r²SCAN gives the gadolinium iridium oxide Gd6IrO12 (R-3) (T = 300 K) a 50% thermal conductivity accumulation frequency at 100 nm grain size of 61 cm-1 and a 90% thermal conductivity accumulation frequency at 100 nm grain size of 171 cm-1. r²SCAN gives the indium tin oxide In4Sn3O12 (P1) a maximum thickness-shear electromechanical coupling coefficient k² of 5.0 %, a maximum effective transverse piezoelectric coefficient e31,f of 0.93 C/m² and a maximum harvesting FOM (e31,f)²/(ε_0ε_r) of 4.9 GPa.